| formula | symmetry | system | functional | remark | result |
|---|---|---|---|---|---|
| a-InGaZnO (In:Ga:Zn = 5:1:3) | - | O atom (neighbours Ga at 1.83 Å (which has 4 O), Zn at 1.96 Å (4 O), In at 2.19 Å (6 O), In at 2.40 Å (6 O)), pristine, quenched model 1, 1 eV broadening, energies calibrated against the measured ZnO peak | r²SCAN with half a core hole | such values missed their lab check; a learned potential made the glass | onset of the O K-edge absorption (where the cross-section reaches 0.25 Mb) 532.47 eV; centroid of the O K-edge absorption (over 528 to 548 eV) 538.87 eV; peak energy of the O K-edge absorption (1st of 3 peaks) 534.6 eV; peak energy of the O K-edge absorption (2nd of 3 peaks) 537.5 eV; peak energy of the O K-edge absorption (3rd of 3 peaks) 539.4 eV |
| gaseous AsCl2(NHMe) | - | name: dichloro(methylamino)arsine | PBE0-D3(BJ)//ωB97X-D3(BJ) | not checked against measurements; the ion is at best metastable | adiabatic ionization energy 8.81 eV |
| a Si dangling bond (backed by two Si and one O) with added Br near the interface of HfO2/SiO2 on Si(001) | - | 0.6 Å into the Si from interface 1, the upper (001) face of Si against SiO2 | r²SCAN | one site in one model; the site was built around H, so may be tight; a lower structure may be missing; not checked against measurements | passivation reaction energy (negative if exothermic) exchanging atoms with Br2 molecules (Fermi level at mid-gap of Si) -2.02 eV; passivation reaction energy (negative if exothermic) from HBr, releasing 1/2 H2 (Fermi level at mid-gap of Si) -1.49 eV |
| zincblende Ge<sub>0.5</sub>Si<sub>0.5</sub> | - | interstitial B atom (B<sub>i</sub>), ordered structure, +1 charge state, defect concentration 1×10²⁰ cm⁻³, electron-phonon scattering neglected | HSE06 (partly with r²SCAN force constants) + T-matrix and Boltzmann transport | the same calculation in r2SCAN missed its lab check on dopants that give free carriers; from a small supercell, whose images affect the defect strongly; the real, disordered material conducts heat much less well | mean phonon-defect scattering rate (0.5 THz) 0.0014 ns⁻¹; mean phonon-defect scattering rate (1 THz) 0.031 ns⁻¹; mean phonon-defect scattering rate (1.5 THz) 0.24 ns⁻¹; mean phonon-defect scattering rate (2 THz) 1.4 ns⁻¹; mean phonon-defect scattering rate (3 THz) 36 ns⁻¹; mean phonon-defect scattering rate (4 THz) 91 ns⁻¹ |
| 4H-SiC | P6<sub>3</sub>mc, #186 | interstitial N atom (N<sub>i</sub>), net spin moment: 1 μB for charge 0, 0 μB for charge -1, metastable defect configuration for charge -1 | HISS | such values missed their lab check | relaxation energy (charge 0, from the geometry of charge -1) 1.18 eV; Huang Rhys factor (charge 0, from the geometry of charge -1) 24; effective phonon energy (charge 0, along the 0/-1 configuration coordinate) 46 meV; relaxation energy (charge -1, from the geometry of charge 0) 0.78 eV; Huang Rhys factor (charge -1, from the geometry of charge 0) 14; effective phonon energy (charge -1, along the 0/-1 configuration coordinate) 53 meV |
| post-reaction complex for the gas-phase ligand metathesis RuF₅ + AlCl₃ → RuClF₄ + AlCl₂F | - | quartet state | PBE0-D3(BJ)//ωB97X-D3(BJ) | not checked against measurements; spin-contaminated | enthalpy at 298 K relative to the separated reactants -259.8 kJ/mol |
| clean (100) surface of TiN | - | 1-octanethiol adsorbed, supercell area of 1.78 nm² | rev-vdW-DF2//r²SCAN+rVV10 | not checked against measurements | molecular adsorption energy (negative if bound) -1.31 eV |
| single W atom adsorbed on the Se side of free-standing 2H Janus WSSe monolayer | - | - | HSE | the same atoms are lower as another defect; such sites, shapes and spins missed their lab check | net spin moment (charge +1) 5 μB; net spin moment (charge 0) 6 μB; net spin moment (charge -1) 5 μB |
| Cl at the coincidence interface of Cu(111) with Ta-terminated WC-type TaN(0001) | - | one solute atom per 0.66 nm², matched at 4:3 surface cells, rotated by 30°, TaN strained by -0.6% and -0.6% | r²SCAN | this method missed its lab check; an idealized interface, with no sites tried inside the TaN; the host has moments that may be an artifact; the conductor would break within itself first | Rice-Wang change in the work of separation per solute atom (negative if embrittling) (solute on the TaN fracture surface) -4.93 eV; change in the work of separation per area (solute on the TaN fracture surface) -1.19 J/m² |
| N<sub>2</sub> molecule at an interstitial site in amorphous InGaZnO with an In:Ga:Zn ratio of 3:2:1 | - | Fermi level at the bottom of the conduction band, with N<sub>2</sub> gas as the reference state | DD-PBE0 | a learned potential made the glass; not checked against measurements; without dispersion | standard deviation over sites beside voids of the formation energy (charge 0) 0.46 eV |
| gaseous HI | - | name: hydrogen iodide | binary-encounter-Bethe (BEB) theory on Hartree-Fock orbitals with an ωB97M-V threshold | not checked against measurements | total electron-impact ionization cross section at 12 eV 0.704 Å²; total electron-impact ionization cross section at 15 eV 1.82 Å²; total electron-impact ionization cross section at 20 eV 3.42 Å²; total electron-impact ionization cross section at 30 eV 5.08 Å²; total electron-impact ionization cross section at 50 eV 5.95 Å²; total electron-impact ionization cross section at 70 eV 5.81 Å² |
| the reaction AlH3* → AlH2* + H* on Al-terminated RuAl(100) | - | - | r²SCAN+rVV10//rev-vdW-DF2 | the same calculation in rev-vdW-DF2 missed its lab check | activation barrier from the adsorbed reactant 1.09 eV; energy of the transition state relative to the gas-phase reactant -1.59 eV |